Computed values

Q: What does r2SCAN give for MgZn₃S₃Te in P3m1 (sheared by +2.25% between the [0001] and [1-100] axes)?
A: The hole mass (harmonic mean over directions) is 0.331 m_e, the energy relative to the unstrained cell is 0.662 meV/atom and the shear stress is 0.464 GPa.

Q: What does r2SCAN give for ScSnIO6 in P312 (remark: doubtful)?
A: The hole mass (harmonic mean over directions) is 1.555 m_e.

Task: estimate the PBEsol+D4 result for the cesium gold hydride Cs₂AuH₅ in I4mm.
Answer: hole mass (harmonic mean over directions) 1.171 m_e

Q: What does LDA give for the strontium zinc oxide SrZn₂O₃ in Immm?
A: The hole mass (harmonic mean over directions) is 1.005 m_e.

Q: What does mTASK give for Li2Lu2Pd2SiGe in R3m?
A: The hole mass (harmonic mean over directions) is 0.178 m_e.

Task: estimate the BLYP+D3(BJ) result for C9H6AuClN3PS3 in P-1 (at 2 GPa).
Answer: hole mass (harmonic mean over directions) 1.916 m_e

Task: estimate the rVV10 result for Li2ReI6 in P-31m (remark: not the ground state; doubtful).
Answer: hole mass (harmonic mean over directions) 1.149 m_e

Task: estimate the r2SCAN result for Al8P7As in Fmm2 (on the lattice of Ga8P7As).
Answer: hole mass (harmonic mean over directions) 0.357 m_e

Task: estimate the r2SCAN result for NaCaPbNbO₆ in F-43m (remark: doubtful).
Answer: hole mass (harmonic mean over directions) 1.475 m_e

Task: estimate the r2SCAN result for BeMnS2 in I-42d (at 3 GPa).
Answer: hole mass (harmonic mean over directions) 1.719 m_e, largest spin moment on one atom 4.236 μB and median energy of the optical transitions 6.795 eV

Task: estimate the HSE06 result for Cu2MnHfS4 in I-42m (-1% biaxial strain in the (010) plane).
Answer: hole mass (harmonic mean over directions) 1.328 m_e, largest spin moment on one atom 4.440 μB, energy relative to the unstrained cell 1.301 meV/atom and mean in-plane stress, positive in tension -1.003 GPa

Task: estimate the LAK result for In2AlP2As in P3m1 (+0.8% biaxial strain in the (0001) plane).
Answer: hole mass (harmonic mean over directions) 0.264 m_e

Q: What does PBEsol give for rhombohedral BiAlO₃ in R3c?
A: The hole mass (harmonic mean over directions) is 1.573 m_e.

Q: What does MS1 give for HgZn3SSe3 in Cm?
A: The hole mass (harmonic mean over directions) is 0.243 m_e.

Q: What does PBEsol give for Na₅H₄F in R-3m ((0001)-plane biaxial strain: +1%, cell clamped out of plane)?
A: The hole mass (harmonic mean over directions) is 2.135 m_e, the energy relative to the unstrained cell is 0.402 meV/atom and the mean in-plane stress, positive in tension is 0.685 GPa.

Task: estimate the r2SCAN result for the sodium vanadium nitride NaVN₂ in Fd-3m (remark: doubtful).
Answer: hole mass (harmonic mean over directions) 0.301 m_e

Q: What does rVV10 give for the indium tin chromium chloride InSnCrCl₆ in P3 (sheared by +3% between the [1-100] and [11-20] axes) (remark: doubtful)?
A: The hole mass (harmonic mean over directions) is 2.136 m_e.

Task: estimate the rev-vdW-DF2 result for Ga4TeS3 in Pm (+2.25% shear strain between [100] and [010]).
Answer: hole mass (harmonic mean over directions) 0.340 m_e, energy relative to the unstrained cell 1.248 meV/atom and shear stress 0.735 GPa

Q: What does r2SCAN give for the calcium lead tin oxide CaPbSn₂O₆ in Fm-3m (remark: doubtful)?
A: The hole mass (harmonic mean over directions) is 1.211 m_e.

Q: What does r2SCAN+D3(BJ) give for C₁₆H₁₀ZnN₄O₂ in P-1?
A: The hole mass (harmonic mean over directions) is 2.420 m_e.

Task: estimate the r2SCAN result for ilmenite-type MgGeO3 in R-3.
Answer: hole mass (harmonic mean over directions) 1.936 m_e

Q: What does LDA give for CuPS₃ in P4₂/mnm (under 3 GPa pressure)?
A: The hole mass (harmonic mean over directions) is 1.147 m_e.

Q: What does r2SCAN give for Cs₂Rb₂AuBr₂Cl in P2/m (remark: doubtful)?
A: The hole mass (harmonic mean over directions) is 1.946 m_e.

Q: What does r2SCAN give for LaPtSbO₆ in P312 (remark: doubtful)?
A: The hole mass (harmonic mean over directions) is 2.458 m_e.